First-principles data

tetragonal IrPt [P4/nmm, tetragonal], copper replacing iridium (CuIr), 1 in 16; r²SCAN; substitution energy: 0.0 eV
orthorhombic Au5Cu3 [Cmmm, orthorhombic], cadmium replacing gold (CdAu) (site 1 of 3), 1 in 20; GGA-PBEsol; substitution energy: -0.3 eV
monoclinic Sr4GaBi [C2/c, monoclinic], lead replacing bismuth (PbBi), 1 in 4; r²SCAN; substitution energy: 0.7 eV
tetragonal Cu3AsS4 [I-42m, tetragonal], gold replacing arsenic (AuAs), 1 in 4; HSE; substitution energy: 2.8 eV
rhombohedral nickel(II) stannate (NiSnO3) [R3c, rhombohedral], copper replacing nickel (CuNi), 1 in 8; GGA-PBEsol; substitution energy: 0.5 eV
orthorhombic strontium tetraborate (SrB4O7) [Pmn2_1, orthorhombic], fluorine replacing oxygen (FO) (site 3 of 4), 1 in 28; HSE; substitution energy: 3.9 eV
tetragonal Ca2ScRh7P3 [I-4m2, tetragonal], yttrium replacing calcium (YCa), 1 in 4; PET-MAD-S 1.6 (machine-learned potential); substitution energy: -1.1 eV
tetragonal lanthanum orthoniobate, gallium replacing niobium (GaNb), 1 in 8; GGA-PBEsol; substitution energy: 7.9 eV
LiNbO3-type zinc tin trioxide, tellurium replacing tin (TeSn), 1 in 8; DFT-LDA (remark: doubtful: it includes the strain energy of another functional's geometry); substitution energy: 2.8 eV
cubic Pd3In [Pm-3m, cubic], chromium replacing indium (CrIn), 1 in 8; DFT-LDA (remark: doubtful: it includes the strain energy of another functional's geometry); substitution energy: 1.6 eV
orthorhombic Ba2Ga3Sn [Pmm2, orthorhombic], antimony replacing tin (SbSn), 1 in 4; HSE; substitution energy: -0.4 eV
tetragonal Ag4Al3 [I4mm, tetragonal], lead replacing aluminum (PbAl) (site 1 of 3), 1 in 15; r²SCAN (remark: doubtful); substitution energy: 1.1 eV
hexagonal TiNb2N3 [P-6m2, hexagonal], phosphorus replacing nitrogen (PN) (next to 6 Nb), 1 in 12; r²SCAN; substitution energy: 3.2 eV
Sr3MgAl8 [R3m], Tl substituting for Al (site 2 of 4), 1 in 32; r2SCAN+D3(BJ)+SOC (remark: doubtful: it includes the strain energy of another functional's geometry); substitution energy: 0.0 eV
tetragonal BaAgTeF [P4/nmm, tetragonal], lithium replacing silver (LiAg), 1 in 8; GGA-PBEsol; substitution energy: -1.5 eV
triclinic CsPH [P1, triclinic], potassium replacing cesium (KCs) (10-fold site), 1 in 12; PET-OMAD-S (machine-learned potential); substitution energy: 0.2 eV
tetragonal RuPt9Pd2 [P4/mmm, tetragonal], gold replacing platinum (AuPt) (site 1 of 4), 1 in 18; PET-MAD-S 1.6 (machine-learned potential); substitution energy: 0.5 eV
tetragonal CaCrMnP2 [I-4m2, tetragonal], strontium replacing calcium (SrCa), 1 in 5; GGA-PBEsol; substitution energy: 0.4 eV
L21 TiCu2Al, hafnium replacing titanium (HfTi), 1 in 8; GGA-PBEsol; substitution energy: 0.0 eV
hexagonal MgAlB4 [P6/mmm, hexagonal], silver replacing magnesium (AgMg), 1 in 4; PET-MAD-S 1.6 (machine-learned potential); substitution energy: 2.3 eV
orthorhombic Cs2Ag2HfSe4 [C222, orthorhombic], titanium replacing hafnium (TiHf), 1 in 4; HSE (remark: doubtful: it includes the strain energy of another functional's geometry); substitution energy: 0.5 eV
monoclinic SrZnC2N4 [P2_1/m, monoclinic], sulfur replacing nitrogen (SN) (site 2 of 3), 1 in 16; r²SCAN; substitution energy: 2.1 eV
orthorhombic VW5Mo6 [Immm, orthorhombic], rhenium replacing molybdenum (Re_Mo) (next to 2 V and 6 W), 1 in 12; HSE; substitution energy: -0.4 eV
KGa3 [F222], Si substituting for Ga (5-fold site), 1 in 18; r2SCAN+SOC (remark: doubtful: it includes the strain energy of another functional's geometry); substitution energy: 0.8 eV